DFT results

rhombohedral NaErSe2 [R-3m, no. 166]; DFT-r2SCAN; average volume of sodium atoms by Bader partitioning: 9.6 Å³; average volume of erbium atoms by Bader partitioning: 15.5 Å³; average volume of selenium atoms by Bader partitioning: 37.5 Å³